Q: What does RPBE on r2SCAN geometries give for Ga_i in amorphous Ta4N5 (relaxed from the largest voids, mean over sites) (remark: the same calculation in r2SCAN missed its lab check; a learned potential made the glass; an estimate, as the glass settled further at some sites; some hops end in hardly any well; other atoms move most in some hops; some hops don't start from their lowest state; single hops understate the barrier to diffusion)?
A: The transition-state solution energy for the easiest hop, relative to bulk gallium is 2.48 eV.